Task: estimate the r²SCAN + T-matrix and Boltzmann transport result for Ni_{i} in diamond (carbon) (uncharged defects, concentration 1×10^20 cm^-3) (remark: this method missed its lab check).
Answer: average inverse relaxation time for phonon-defect scattering at 4 THz (force-constant change ΔK only) 8.5 ns⁻¹, average inverse relaxation time for phonon-defect scattering at 6 THz (force-constant change ΔK only) 110 ns⁻¹, average inverse relaxation time for phonon-defect scattering at 8 THz (force-constant change ΔK only) 640 ns⁻¹, average inverse relaxation time for phonon-defect scattering at 12 THz (force-constant change ΔK only) 250 ns⁻¹, average inverse relaxation time for phonon-defect scattering at 16 THz (force-constant change ΔK only) 160 ns⁻¹ and average inverse relaxation time for phonon-defect scattering at 24 THz (force-constant change ΔK only) 170 ns⁻¹

Task: estimate the PBEsol (partly with r²SCAN force constants) + T-matrix and Boltzmann transport result for P_{C} in 4H-silicon carbide (polytype 4H, cubic (k) C site, charge state +1, N_def = 1E20 cm^-3, carrier scattering of phonons omitted) (remark: the same calculation in r2SCAN missed its lab check on dopants that give free carriers; the defect's scattering is probably a little low).
Answer: average inverse relaxation time for phonon-defect scattering at 2 THz (force-constant change ΔK only) 0.031 ns⁻¹, average inverse relaxation time for phonon-defect scattering at 3 THz (force-constant change ΔK only) 0.18 ns⁻¹, average inverse relaxation time for phonon-defect scattering at 4 THz (force-constant change ΔK only) 0.66 ns⁻¹, average inverse relaxation time for phonon-defect scattering at 6 THz (force-constant change ΔK only) 6.3 ns⁻¹, average inverse relaxation time for phonon-defect scattering at 8 THz (force-constant change ΔK only) 88 ns⁻¹ and average inverse relaxation time for phonon-defect scattering at 12 THz (force-constant change ΔK only) 50 ns⁻¹

Task: estimate the HSE06 (partly with r²SCAN force constants) + T-matrix and Boltzmann transport result for N_{Si} in diamond cubic silicon (q = 0, 1 unpaired e⁻, off-site N, n_def = 1 × 10²⁰ cm⁻³) (remark: the same calculation in r2SCAN missed its lab check; leaves out scattering by the defect's spin or reorientation; from a small supercell, whose images affect the defect strongly).
Answer: average inverse relaxation time for phonon-defect scattering at 1 THz (force-constant change ΔK only) 0.12 ns⁻¹, average inverse relaxation time for phonon-defect scattering at 1.5 THz (force-constant change ΔK only) 0.71 ns⁻¹, average inverse relaxation time for phonon-defect scattering at 2 THz (force-constant change ΔK only) 2.8 ns⁻¹, average inverse relaxation time for phonon-defect scattering at 3 THz (force-constant change ΔK only) 36 ns⁻¹, average inverse relaxation time for phonon-defect scattering at 4 THz (force-constant change ΔK only) 95 ns⁻¹ and average inverse relaxation time for phonon-defect scattering at 6 THz (force-constant change ΔK only) 130 ns⁻¹

Q: What does PBEsol (partly with r²SCAN force constants) + T-matrix and Boltzmann transport give for Li_{Mg} in cubic magnesium oxide (MgO) in Fm-3m, no. 225 (defect charge -1, concentration 1e20 cm⁻³, carrier-phonon scattering not included) (remark: the same calculation in r2SCAN missed its lab check on dopants that give free carriers; the defect's scattering is probably a little low)?
A: The average inverse relaxation time for phonon-defect scattering at 2 THz (force-constant change ΔK only) is 0.11 ns⁻¹, the average inverse relaxation time for phonon-defect scattering at 3 THz (force-constant change ΔK only) is 0.94 ns⁻¹, the average inverse relaxation time for phonon-defect scattering at 4 THz (force-constant change ΔK only) is 12 ns⁻¹, the average inverse relaxation time for phonon-defect scattering at 6 THz (force-constant change ΔK only) is 53 ns⁻¹, the average inverse relaxation time for phonon-defect scattering at 8 THz (force-constant change ΔK only) is 49 ns⁻¹ and the average inverse relaxation time for phonon-defect scattering at 12 THz (force-constant change ΔK only) is 94 ns⁻¹.

Q: What does PBEsol (partly with r²SCAN force constants) + T-matrix and Boltzmann transport give for As_{O} in α-gallium(III) oxide (defect charge -1, concentration 1e20 cm⁻³, carrier-phonon scattering not included) (remark: the same calculation in r2SCAN missed its lab check on dopants that give free carriers; the defect's scattering is probably a little low)?
A: The average inverse relaxation time for phonon-defect scattering at 1.5 THz (force-constant change ΔK only) is 24 ns⁻¹, the average inverse relaxation time for phonon-defect scattering at 2 THz (force-constant change ΔK only) is 180 ns⁻¹, the average inverse relaxation time for phonon-defect scattering at 3 THz (force-constant change ΔK only) is 170 ns⁻¹, the average inverse relaxation time for phonon-defect scattering at 4 THz (force-constant change ΔK only) is 130 ns⁻¹, the average inverse relaxation time for phonon-defect scattering at 6 THz (force-constant change ΔK only) is 140 ns⁻¹ and the average inverse relaxation time for phonon-defect scattering at 8 THz (force-constant change ΔK only) is 170 ns⁻¹.

Task: estimate the r²SCAN + T-matrix and Boltzmann transport result for Na_{Ga} in zinc-blende gallium arsenide in F-43m, no. 216 (defect charge -2, concentration 1e20 cm⁻³, carrier-phonon scattering not included) (remark: this method missed its lab check on dopants that give free carriers; the defect's scattering is probably a little low).
Answer: average inverse relaxation time for phonon-defect scattering at 0.5 THz (force-constant change ΔK only) 0.20 ns⁻¹, average inverse relaxation time for phonon-defect scattering at 1 THz (force-constant change ΔK only) 10 ns⁻¹, average inverse relaxation time for phonon-defect scattering at 1.5 THz (force-constant change ΔK only) 98 ns⁻¹, average inverse relaxation time for phonon-defect scattering at 2 THz (force-constant change ΔK only) 100 ns⁻¹, average inverse relaxation time for phonon-defect scattering at 3 THz (force-constant change ΔK only) 67 ns⁻¹ and average inverse relaxation time for phonon-defect scattering at 4 THz (force-constant change ΔK only) 17 ns⁻¹

Q: What does HSE06 (partly with r²SCAN force constants) + T-matrix and Boltzmann transport give for Al on In's site in ZnInGaO4 in R3m (ordered model, neutral, 1e20 defects/cm³) (remark: the same calculation in r2SCAN missed its lab check; the real, disordered material conducts heat much less well)?
A: The average inverse relaxation time for phonon-defect scattering at 0.5 THz (force-constant change ΔK only) is 0.0036 ns⁻¹, the average inverse relaxation time for phonon-defect scattering at 1 THz (force-constant change ΔK only) is 0.054 ns⁻¹, the average inverse relaxation time for phonon-defect scattering at 1.5 THz (force-constant change ΔK only) is 0.26 ns⁻¹, the average inverse relaxation time for phonon-defect scattering at 2 THz (force-constant change ΔK only) is 0.79 ns⁻¹, the average inverse relaxation time for phonon-defect scattering at 3 THz (force-constant change ΔK only) is 19 ns⁻¹ and the average inverse relaxation time for phonon-defect scattering at 4 THz (force-constant change ΔK only) is 13 ns⁻¹.

Q: What does HSE06 (partly with r²SCAN force constants) + T-matrix and Boltzmann transport give for Ge_{Ga} in zinc-blende gallium phosphide (defect charge +1, concentration 1e20 cm⁻³, carrier-phonon scattering not included) (remark: the same calculation in r2SCAN missed its lab check on dopants that give free carriers; the defect's scattering is probably a little low)?
A: The average inverse relaxation time for phonon-defect scattering at 0.5 THz (force-constant change ΔK only) is 0.00050 ns⁻¹, the average inverse relaxation time for phonon-defect scattering at 1 THz (force-constant change ΔK only) is 0.0084 ns⁻¹, the average inverse relaxation time for phonon-defect scattering at 1.5 THz (force-constant change ΔK only) is 0.048 ns⁻¹, the average inverse relaxation time for phonon-defect scattering at 2 THz (force-constant change ΔK only) is 0.26 ns⁻¹ and the average inverse relaxation time for phonon-defect scattering at 3 THz (force-constant change ΔK only) is 6.7 ns⁻¹.